First-principles data

Zn2HfSiO6 (R3, rhombohedral) by HSE06@PBE => theoretical Eg (direct) 5.088 eV